With DFT-r2SCAN, we obtain for Ag2BeSiTe4 (I-42m) a magnetic moment per atom of 0.00 μB/atom.
Calculations on L21 ScCu2In with DFT-r2SCAN yield a magnetic moment per atom of 0.00 μB/atom.
With HSE06+D3, we obtain for YIn3S6 (P2_1/m) a magnetic moment per atom of 0.00 μB/atom.
Calculations on U2Co2In (P4/mbm) with DFT-r2SCAN yield a magnetic moment per atom of 0.63 μB/atom.
Calculations on MnFe3Al4 (I4/mmm) with DFT-r2SCAN yield a magnetic moment per atom of 0.71 μB/atom.
Calculations on Hf2TiO6 (Pbcn) with r2SCANh yield a magnetic moment per atom of 0.00 μB/atom.
Calculations on RaCaF4 (Cmc2_1) with r2SCAN+rVV10 yield a magnetic moment per atom of 0.00 μB/atom.
Calculations on LaVN3 (C2/m) with DFT-r2SCAN yield a magnetic moment per atom of 0.00 μB/atom.